With r2SCAN+U, we obtain for HfV2O6 (C2/m) a net magnetic moment of 0.0 μB per atom.

Calculations on PbGe3Se4 (Pm) with r2SCAN+rVV10 yield a net magnetic moment of 0.0 μB per atom.

With LDA, we obtain for MgAl7 (Fm-3m) a net magnetic moment of 0.0 μB per atom.

Calculations on YZr4N5 (I4/m) with r2SCAN yield a net magnetic moment of 0.0 μB per atom.

With r2SCAN, we obtain for TbNb6Sn6 (P6/mmm) (remark: 4f moments left out) a net magnetic moment of 0.0 μB per atom.

With r2SCAN, we obtain for Pb4Hf3TeO13 (R3m) a net magnetic moment of 0.0 μB per atom.

With r2SCAN, we obtain for Hf2GeN (P63/mmc) a net magnetic moment of 0.0 μB per atom.

Calculations on SrP2 (P21/c) with r2SCAN yield a net magnetic moment of 0.0 μB per atom.

Calculations on AuBe2 (Fd-3m) with r2SCAN yield a net magnetic moment of 0.0 μB per atom.

Calculations on Nb2VB6 (P6/mmm) with r2SCAN+rVV10 yield a net magnetic moment of 0.0 μB per atom.

With r2SCAN, we obtain for Gd4Ga2O9 (P21/c) (remark: the magnetic order is undecided) a net magnetic moment of 0.0 μB per atom.

Calculations on Y2SeI2 (R-3m) with rev-vdW-DF2 yield a net magnetic moment of 0.0 μB per atom.

With r2SCAN, we obtain for LiInGe2O6 (C2/c) a net magnetic moment of 0.0 μB per atom.

With r2SCAN, we obtain for Ba4Pd5PtP6 (Immm) a net magnetic moment of 0.0 μB per atom.

Calculations on Hg5Pb (Pmmn) with r2SCAN+rVV10 yield a net magnetic moment of 0.0 μB per atom.

Calculations on Sr3Ga2P4 (Pnnm) with r2SCAN+rVV10 yield a net magnetic moment of 0.0 μB per atom.

Calculations on zircon-type YCrO4 with r2SCAN+U yield a net magnetic moment of 0.2 μB per atom.

Calculations on zircon-type LuVO4 (I41/amd) with HSE06 yield a net magnetic moment of 0.0 μB per atom.

With r2SCAN+U+rVV10, we obtain for Ga2VO4 (Imma) a net magnetic moment of 0.0 μB per atom.

Calculations on Sr3Ga3SbSi2O14 (P321) with HSE06 yield a net magnetic moment of 0.0 μB per atom.

With r2SCAN, we obtain for CaFe4Sb12 (Im-3) a net magnetic moment of 0.0 μB per atom.

Calculations on Gd5Y3O12 (I212121) with r2SCAN (remark: the magnetic order is undecided) yield a net magnetic moment of 0.3 μB per atom.

With r2SCAN, we obtain for ZrNbSi (Pnma) a net magnetic moment of 0.0 μB per atom.

With r2SCAN, we obtain for Hf5ZnSnSb2 (Cmcm) a net magnetic moment of 0.0 μB per atom.